Simulation summary

- atomic H adsorbed on Si-terminated IrSi(011) (axes b < a < c) precovered with 12.7 H per nm², 1.57 nm² cell: rev-vdW-DF2 (remark: this method missed its lab check on clean surfaces) energy of formation from H2(g) -0.26 eV, change in adsorbate binding energy from the clean surface (positive = weakened, negative = strengthened) 0.10 eV
- arsenic occupying an indium lattice site near the interface of HfO2 on In-terminated InAs(001), 3.5 Å into the InAs from interface 2, the lower cation-terminated (001) face of InAs against HfO2, at a site bonded to 4 As, Fermi level at the VBM of InAs, against grey As and tetragonal In: r²SCAN (remark: one site in one model; not checked against measurements) E^f (q = +2) 1.54 eV, E^f (q = +1) 1.84 eV, E^f (q = 0) 2.12 eV
- CHC on Al/Rh-terminated RhAl(110) at an initial Al adatom coverage of 15.8 × 10¹⁴ cm⁻², A = 1.01 nm²: optB88-vdW//rev-vdW-DF2 (remark: the same calculation in rev-vdW-DF2 missed its lab check on clean surfaces; the surface itself rearranges; an adsorbed state may be short-lived) E_f (vs. CH4(g), H2(g)) 3.18 eV, change in adsorbate binding energy from the clean surface (positive = weakened, negative = strengthened) 0.08 eV
- AlH(CH3) on Al/Ni-terminated NiAl(110) in the presence of preadsorbed CH2CHCH2 (3.2 × 10¹⁴ cm⁻²), A = 0.94 nm²: rev-vdW-DF2 (remark: this method missed its lab check on clean surfaces) formation energy with respect to solid Al and gas-phase CH4 -0.60 eV, change in adsorbate binding energy from the clean surface (positive = weakened, negative = strengthened) -0.11 eV
- CH3O adsorbed on Ru(10-15) precovered with 1.8 acac per nm², 1.69 nm² cell, acac: acetylacetonate: r2SCAN+rVV10//rev-vdW-DF2 (remark: the same calculation in rev-vdW-DF2 missed its lab check on clean surfaces) formation energy E_f with respect to gaseous CH4, H2O and H2 -0.34 eV
- molecular N2 at an interstitial site in a-Ga-Zn-O (Ga:Zn atomic ratio 1:1), at the edge of a void, where it stays intact as N2 at net charge 0, one N attached to Zn at 2.42 Å and the other with no metal neighbor, electron chemical potential at the CBM, N2 gas reservoir: HSE06 (relaxed in HSE06) (remark: a learned potential made the glass; not checked against measurements; without dispersion; one site in one model) defect formation energy E^f[X^q] for q = 0 0.95 eV
- SiClOCH(CH3)2 adsorbed on the Si/Ti-terminated Ti5Si3(0001) surface: RPBE//rev-vdW-DF2 (remark: the same calculation in rev-vdW-DF2 missed its lab check; the program warned about an electronic state) ΔEf (references: CH4(g), H2O(g), SiH4(g), HCl(g), H2(g)) 0.18 eV
- interstitial O in amorphous Ga-Zn oxide (Ga:Zn = 5:1), at a site where it rests at charge 0 as a peroxide ion, with O bonded to Ga at 2.00 Å, Zn at 2.32 Å, and O bonded to Ga at 1.89 Å, Ga at 1.93 Å, Fermi level at the conduction band minimum, against ½O2: r²SCAN (remark: a learned potential made the glass; not checked against measurements, and a related check on crystals missed; one site in one model) defect formation energy E^f[X^q] for q = -2 -2.22 eV
- CH3C(CH)O on Ir(100): r2SCAN+rVV10//rev-vdW-DF2 (remark: the same calculation in rev-vdW-DF2 missed its lab check) formation energy E_f with respect to gaseous CH4, H2O and H2 1.90 eV
- CCHCHC on Rh(100): optB88-vdW//rev-vdW-DF2 (remark: the same calculation in rev-vdW-DF2 missed its lab check) E_f (vs. CH4(g), H2(g)) 3.71 eV
- C on Si's site near the interface of nitrided SiO2 on the polar faces of 4H-SiC, 1.1 Å into the 4H-SiC from interface 2, the C face, (000-1), of 4H-SiC against nitrided SiO2, at a site bonded to 2 C + 2 N, Fermi level at the VBM of 4H-SiC, against graphite and Si: HSE06 (remark: one site in one model; includes a wider rearrangement of the stack; its rebonding leaves an atom further out short of a bond; not checked against measurements) E^f (q = +1) 3.94 eV
- MoP(PF3)4 adsorbed on Mo/N-terminated β-Mo2N(001): r2SCAN+rVV10//rev-vdW-DF2 (remark: the same calculation in rev-vdW-DF2 missed its lab check; a pose with a barely broken bond is lower; some starts fell apart, so it may be short-lived) formation energy taking Mo(s), HF(g), PH3(g) and H2(g) as the reference states -12.89 eV
- SiH2Cl on the Si-terminated (10-12) surface of TaSi2 precovered with 9.2 Cl/nm², A = 1.53 nm²: optB88-vdW//rev-vdW-DF2 (remark: the same calculation in rev-vdW-DF2 missed its lab check on clean surfaces; the surface itself rearranges; the layer rearranges into a higher form than its reference, and a lower one may exist; the layer has a lower arrangement that the search missed; may include a further rebuilding of the surface; the layer is metastable) formation energy E_f with respect to gaseous SiH4, HCl and H2 -0.54 eV, change in adsorbate binding energy from the clean surface (positive = weakened, negative = strengthened) 1.04 eV
- SiH2CH3 adsorbed on Ni/Si-terminated NiSi(111) precovered with 1.9 Me-amd per nm², 1.54 nm² cell, Me-amd: N,N'-dimethylacetamidinate: rev-vdW-DF2 (remark: this method missed its lab check on clean surfaces; the layer rearranges into a higher form than its reference, and a lower one may exist; the search may have missed a lower arrangement of the layer) formation energy E_f with respect to gaseous CH4, SiH4 and H2 -0.56 eV
- V_O near the a-La2O3/a-SiO2 interface, 4.9 Å from interface 1 on the amorphous La2O3 side, bonded to 4 La atoms, EF at the valence-band top of amorphous La2O3, relative to molecular O2: HISS (remark: one site in one model; includes a wider rearrangement of the stack; not converged with the cell's size; a lower structure may be missing; not checked against measurements) E^f (q = +2) -2.94 eV
- germanium monovacancy near the interface of GeO2 with the (001) face of germanium, 7.9 Å inside the Ge as measured from interface 1, site with 4 bonds to Ge, EF = 0 (VBM of Ge), relative to elemental Ge: HSE06 (remark: one site in one model; not checked against measurements) E^f (q = 0) 3.09 eV
- O-site F dopant in a-Ga2O3, mean over 9 sites with 2 Ga around the defect's anion, Fermi level at the conduction band minimum, against ½F2 and ½O2: HSE06 (remark: a learned potential made the glass; not checked against measurements) defect formation energy E^f[X^q] for q = +1 0.19 eV
- O_i near the a-HfO2/a-InGa3Zn2O8 interface, 3.1 Å deep in a-HfO2 from interface 1, 1 Hf + 2 O bonded in charge state +2, 4 Hf bonded in charge state -2, EF = VBM of amorphous InGa3Zn2O8, O2-molecule chemical potential: r²SCAN (remark: one site in one model; the defect moves or rebonds away from this site; not checked against measurements) E^f (q = +1) -0.28 eV, E^f (q = 0) 0.59 eV